According to PBEsol on rescaled r²SCAN geometries, cleavage through a sheet of Cu on Pt sites in the (111) plane of Pt in Fm-3m (3.72 Cu per nm² or 1 per 4 primitive cells of the plane, neutral cell, cut between atomic planes 2.27 Å apart) (remark: not checked against measurements) has a change in the work of rigid separation from the pure host value, per copper atom of 0.38 eV, a critical stress σc for rigid cleavage, estimated at the r²SCAN peak-stress opening of 31.8 GPa and a relative change in cohesive strength vs. the pure crystal (estimated at the r2SCAN peak-stress separation) of 3.6 %.